| formula | space group | case | theory | remark | result |
|---|---|---|---|---|---|
| 2H-MoTe₂ | - | - | r2SCAN | - | harmonic mean of the directional hole effective masses 1.357 m_0 |
| GeSb₂STe₃ | R3m | - | LDA (VWN) | doubtful: the gap is so narrow that the bands may be inverted | harmonic mean of the directional hole effective masses 0.092 m_0 |
| FeC₂N₂Te₂ | C2/m | sheet, 2-layer slab | GLLB-SC | doubtful | harmonic mean of the directional hole effective masses 0.927 m_0 |
| AuAsP₂Se₇ | C2 | sheet, 1L | LDA | doubtful | harmonic mean of the directional hole effective masses 0.608 m_0 |
| MgZnSnGeO₆ | R3 | - | r2SCAN | - | harmonic mean of the directional hole effective masses 2.417 m_0; ω_max(Γ) of the simulation cell 667.6 cm^-1; excess enthalpy over a mechanical mixture of R3 MgZnSn₂O₆ and R3 MgZnGe₂O₆ 8.892 meV atom⁻¹ |
| Ti4Pt4Sn3Pb | P-43m | - | PBEsol | - | harmonic mean of the directional hole effective masses 0.703 m_0; Hill-averaged shear modulus GH 57.01 GPa; E_Hill 151.6 GPa; ω_max(Γ) of the simulation cell 259.8 cm^-1; excess enthalpy over a mechanical mixture of F4̄3m TiPtSn and F4̄3m TiPtPb -0.356 meV atom⁻¹; ν (Hill average) 0.329 |
| Cd₂Zn₂Se₃S | Fmm2 | - | GLLB-SC | - | harmonic mean of the directional hole effective masses 0.293 m_0 |
| InGaSe₂ | P3̄m1 | sheet, 1L | PBEsol+D3(BJ) | - | harmonic mean of the directional hole effective masses 3.167 m_0 |
| SnSi₂N₄ | P2₁/m | - | rSCAN | - | harmonic mean of the directional hole effective masses 1.290 m_0 |
| ScAl₂In₃N₆ | P2/m | - | r2SCAN | - | harmonic mean of the directional hole effective masses 0.518 m_0 |
| WSSe | Cm | sheet, 1 layer | PBE+D3(BJ) | - | harmonic mean of the directional hole effective masses 0.469 m_0 |
| ScGaAl₂O₆ | R3 | - | RPBE | doubtful | harmonic mean of the directional hole effective masses 4.211 m_0 |
| Cs2PbSnIBr5 | Pmmm | - | revPBE+D3(BJ) | - | harmonic mean of the directional hole effective masses 0.093 m_0 |
| SnGeSi8C10 | Pm | - | LDA | - | harmonic mean of the directional hole effective masses 0.620 m_0 |
| Ga4TeSe3 | P2/m | - | GLLB-SC | - | harmonic mean of the directional hole effective masses 0.301 m_0 |
| WMoSe4 | Pmma | - | r2SCAN+D3(BJ) | - | harmonic mean of the directional hole effective masses 0.885 m_0 |
| VCoSi | F4̄3m | - | PBEsol | - | harmonic mean of the directional hole effective masses 0.688 m_0 |
| Li₆VBr₂Cl₆ | Fm3̄m | - | r2SCAN | doubtful | harmonic mean of the directional hole effective masses 7.499 m_0 |
| Zn₃HgCd₄Te₈ | C2 | - | PBEsol+D3(BJ) | - | harmonic mean of the directional hole effective masses 0.144 m_0 |
| Sc₃InGa₄N₈ | P1 | - | PBEsol | doubtful | harmonic mean of the directional hole effective masses 1.862 m_0 |
| Ga₂Al₃P₃As₂ | Cm | - | PBEsol | - | harmonic mean of the directional hole effective masses 0.246 m_0; Hill-averaged shear modulus GH 45.32 GPa; E_Hill 114.3 GPa |
| In2Al3As4Sb | Cm | - | PBEsol | - | harmonic mean of the directional hole effective masses 0.128 m_0 |
| ε-MoO₃ | - | - | rev-vdW-DF2 | doubtful | harmonic mean of the directional hole effective masses 1.743 m_0 |
| InAlGa2O6 | R3 | - | PBEsol | doubtful | harmonic mean of the directional hole effective masses 1.605 m_0 |
| WTeS | C2/m | sheet, 1L | r2SCAN | - | harmonic mean of the directional hole effective masses 1.825 m_0 |
| SnSiGeO₆ | P1 | - | BLYP+D3 | doubtful | harmonic mean of the directional hole effective masses 4.081 m_0 |
| Cd₃ZnTe₂Se₂ | Amm2 | - | GLLB-SC | - | harmonic mean of the directional hole effective masses 0.205 m_0 |
| SnGe3Si8 | C2 | - | GLLB-SC | - | harmonic mean of the directional hole effective masses 0.206 m_0 |
| CsRbScInF₆ | F4̄3m | - | PBE | - | harmonic mean of the directional hole effective masses 1.237 m_0; ω_max(Γ) of the simulation cell 480.8 cm^-1 |
| ScInGe2O7 | C2 | - | LDA | - | harmonic mean of the directional hole effective masses 1.488 m_0 |
| In₄Se₃S | Cm | sheet, 1L | PBE+D3(BJ) | - | harmonic mean of the directional hole effective masses 3.671 m_0 |
| Sc₂InCu₃O₆ | C2/m | - | LDA | doubtful | harmonic mean of the directional hole effective masses 2.845 m_0 |